| crystal | symmetry | case | method | remark | result |
|---|---|---|---|---|---|
| Sc2Al2AsS3 | Imm2 | - | optB86b-vdW | - | density of states N(E) averaged over approximately EF ± 0.4 eV 0.525 states/eV per atom |
| V2CN | P3m1 | - | HSE06 | - | density of states N(E) averaged over approximately EF ± 0.4 eV 0.433 states/eV per atom |
| ordered Sr0.25Ca0.75Ag2 | Cm | - | HSE06 | - | density of states N(E) averaged over approximately EF ± 0.4 eV 0.339 states/eV per atom; ΔE_mix vs. Imma CaAg2 and Imma SrAg2 5.144 meV/atom |
| Hf2Ti3NbN6 | P-6m2 | - | LDA | - | density of states N(E) averaged over approximately EF ± 0.4 eV 0.345 states/eV per atom |
| MgMo2O4 | Fd-3m | at 3 GPa | WC | - | density of states N(E) averaged over approximately EF ± 0.4 eV 0.469 states/eV per atom |
| Ti8Mo2NiPt | I4/mmm | - | AM05 | - | density of states N(E) averaged over approximately EF ± 0.4 eV 1.284 states/eV per atom |
| AuPSe2 | Pm | - | rVV10 | - | density of states N(E) averaged over approximately EF ± 0.4 eV 0.190 states/eV per atom; highest Γ-point phonon frequency of the simulation cell 414.2 cm-1 |
| TaMo3 | Immm | - | vdW-DF-C09 | - | density of states N(E) averaged over approximately EF ± 0.4 eV 0.527 states/eV per atom |
| ZrIBr2 | Ama2 | - | r²SCAN+D3(BJ) | - | density of states N(E) averaged over approximately EF ± 0.4 eV 0.549 states/eV per atom |
| Fe8Co2AlSn | I4/mmm | - | HSEsol | - | density of states N(E) averaged over approximately EF ± 0.4 eV 0.364 states/eV per atom; spin polarization P close to the Fermi level -39.15 %; largest on-site spin moment 3.151 μB |
| Ca4Co | Pm-3m | - | LDA | - | density of states N(E) averaged over approximately EF ± 0.4 eV 0.985 states/eV per atom |
| Cr2W | Fmmm | - | r2SCAN | - | density of states N(E) averaged over approximately EF ± 0.4 eV 0.621 states/eV per atom; highest Γ-point phonon frequency of the simulation cell 364.8 cm-1 |
| Ni9InSb2 | P-3m1 | - | PBEsol | - | density of states N(E) averaged over approximately EF ± 0.4 eV 0.666 states/eV per atom; isotropic shear modulus μ (Hill approximation) 86.83 GPa; VRH Young's modulus 226.2 GPa; highest Γ-point phonon frequency of the simulation cell 267.8 cm-1; ΔE_mix vs. Pm-3m Ni3In and Pm-3m Ni3Sb -34.58 meV/atom; isotropic Poisson ratio (VRH) 0.302 |
| LaSi2 | P6/mmm | - | HSE06 | - | density of states N(E) averaged over approximately EF ± 0.4 eV 0.531 states/eV per atom |
| Cd6SeTe3S2 | C2 | - | LDA | - | density of states N(E) averaged over approximately EF ± 0.4 eV 0.224 states/eV per atom |
| TaNb2W3 | P4/mmm | - | vdW-DF2 | - | density of states N(E) averaged over approximately EF ± 0.4 eV 0.730 states/eV per atom |
| Ag2PdSn | P4/mmm | - | HSE06 | - | density of states N(E) averaged over approximately EF ± 0.4 eV 0.303 states/eV per atom |
| ZrSc2Fe3Pt6 | C2/m | - | HISS | - | density of states N(E) averaged over approximately EF ± 0.4 eV 0.249 states/eV per atom; spin polarization P close to the Fermi level -26.23 %; largest on-site spin moment 3.382 μB; ΔE_mix vs. P4/mmm ScFePt2 and P4/mmm ZrFePt2 -5.943 meV/atom |
| MgY2Cu | Cmmm | - | WC | - | density of states N(E) averaged over approximately EF ± 0.4 eV 0.957 states/eV per atom |
| FeIr5 | Cmmm | - | PBEsol | - | density of states N(E) averaged over approximately EF ± 0.4 eV 1.077 states/eV per atom; isotropic shear modulus μ (Hill approximation) 212.2 GPa; VRH Young's modulus 520.6 GPa; largest on-site spin moment 2.040 μB; isotropic Poisson ratio (VRH) 0.227; polycrystalline longitudinal sound velocity 5.381 km/s |
| HfTaNbAu | I4/mmm | - | LDA (VWN) | - | density of states N(E) averaged over approximately EF ± 0.4 eV 0.870 states/eV per atom |
| ScCoIr2B2 | Cccm | - | GAM | - | density of states N(E) averaged over approximately EF ± 0.4 eV 0.485 states/eV per atom |
| Hf4SnPbAs6 | I-42m | biaxially strained by +0.8% in the (100) plane | PBEsol | doubtful | density of states N(E) averaged over approximately EF ± 0.4 eV 0.401 states/eV per atom |
| Zr6AlGa2N3 | C2/m | - | AM05 | - | density of states N(E) averaged over approximately EF ± 0.4 eV 0.376 states/eV per atom |